Computed values

According to r2SCAN+rVV10, BSeF [C2/m] has a mean Bader basin volume (B) of 4.7 Å³, a mean Bader basin volume (Se) of 27.9 Å³ and a mean Bader basin volume (F) of 16.2 Å³. According to DFT (r2SCAN), Mg$_8$AuAl$_2$ [Immm] has a mean Bader basin volume (Mg) of 8.1 Å³, a mean Bader basin volume (Au) of 54.5 Å³ and a mean Bader basin volume (Al) of 53.4 Å³. At the DFT (r2SCAN) level, ScMo$_5$ [Cmmm] shows a mean Bader basin volume (Sc) of 9.9 Å³ and a mean Bader basin volume (Mo) of 17.5 Å³. According to DFT (r2SCAN), Y$_5$Os$_4$Ge$_{10}$ [P4/mbm] has a mean Bader basin volume (Y) of 15.3 Å³, a mean Bader basin volume (Os) of 22.8 Å³ and a mean Bader basin volume (Ge) of 19.9 Å³.